Calculated properties

Pb2MnI6 (space group P-31m, trigonal) by HISS => total magnetic moment per atom 0.56 μB/atom
MnCoNiZn (space group F-43m, cubic) by DFT-PBEsol => total magnetic moment per atom 1.03 μB/atom
CuCd2As2O8 (space group P-1) by DFT-r2SCAN => total magnetic moment per atom 0.08 μB/atom
MnB2 (space group P6_3/mmc, hexagonal) by OFR2 => total magnetic moment per atom 0.27 μB/atom [measured: MnB2 (AlB2 type, P6/mmm): saturation moment per atom 0.0833 μB (bulk magnetic measurements)]
NaMoTl2F6 (space group Fm-3m, cubic) by optB86b-vdW => total magnetic moment per atom 0.30 μB/atom
CrIr3 (space group Pm-3m, cubic), -0.75% (110) biaxial strain by DFT (LDA) => total magnetic moment per atom 0.27 μB/atom
MnHgCl2 (space group C2/m), +0.8% biaxial strain in the (010) plane by TASK => total magnetic moment per atom 0.00 μB/atom
rock-salt CrC by r2SCAN+SOC => total magnetic moment per atom 0.95 μB/atom
ZrCoNiSi2 (space group I-4m2, tetragonal), -2% axial strain in the [001] direction by DFT-r2SCAN => total magnetic moment per atom 0.27 μB/atom
Mo3S4Se2 (space group P3m1, trigonal), in the Zr3S4Se2 lattice by DFT-HSE06 => total magnetic moment per atom 0.67 μB/atom
FeRu2In (space group R-3m, rhombohedral) by PBEsol+SOC => total magnetic moment per atom 0.00 μB/atom
Ti2VIr2CuGa2 (space group P-4m2, tetragonal) by DFT-r2SCAN => total magnetic moment per atom 0.26 μB/atom
Pb2Mn2S3Te (space group Pm, monoclinic) by HISS (remark: not the ground state) => total magnetic moment per atom 1.25 μB/atom
CoBi2O6 (space group P-31m, trigonal), +0.8% axial strain in the [0001] direction by r2SCAN+rVV10 => total magnetic moment per atom 0.34 μB/atom
CuHfO3 (space group R3c, rhombohedral) by DFT-PBEsol => total magnetic moment per atom 0.19 μB/atom
CeCoIrGe2 (space group I-4m2) by PBEsol+SOC => total magnetic moment per atom 0.05 μB/atom
Fe2Ni2In (space group R-3m, rhombohedral) by DFT-PBEsol => total magnetic moment per atom 1.20 μB/atom
MnRh2Ga (space group Fm-3m, cubic), +0.75% axial strain in the [001] direction by DFT-HSE06 => total magnetic moment per atom 1.19 μB/atom
Mn5S4Se (space group Cm) by DFT-r2SCAN (remark: not the ground state) => total magnetic moment per atom 2.50 μB/atom
FeCo2Ga (space group Fm-3m, cubic) by SCAN+rVV10 => total magnetic moment per atom 1.27 μB/atom [measured: saturation moment per atom 1.29 μB (at 4.2 or 5 K)]
Co2Al3 (space group I4/mmm, tetragonal) by DFT-HSE06 => total magnetic moment per atom 0.25 μB/atom
Fe2Al3 (space group P-3m1) by DFT-HSE06 => total magnetic moment per atom 0.00 μB/atom
NiAuAg2 (space group R3m, rhombohedral) by DFT-r2SCAN => total magnetic moment per atom 0.21 μB/atom
Co5Al4Ge (space group P4/mmm) by DFT (LDA) => total magnetic moment per atom 0.09 μB/atom
GdHAt2 (space group P6_3/mmc, hexagonal) by rVV10 => total magnetic moment per atom 1.75 μB/atom
Co2AlRu3Cu2 (space group I4mm, tetragonal) by DFT (LDA) => total magnetic moment per atom 0.31 μB/atom
YVOSe2 (space group C2/m) by PBEsol+SOC => total magnetic moment per atom 0.40 μB/atom
La6IrO12 (space group R-3, rhombohedral) by vdW-DF-cx => total magnetic moment per atom 0.16 μB/atom
Co3IrNi (space group Cm, monoclinic) by DFT-PBEsol => total magnetic moment per atom 1.07 μB/atom
NbRhCoNi3 (space group R3m, rhombohedral) by DFT-PBEsol (remark: not the ground state) => total magnetic moment per atom 0.29 μB/atom
VMo3Ru4 (space group P-6m2, hexagonal) by WC => total magnetic moment per atom 0.09 μB/atom
TaMnIrNi (space group Pmmm, orthorhombic), in the VMnIrNi lattice by DFT-PBEsol => total magnetic moment per atom 0.29 μB/atom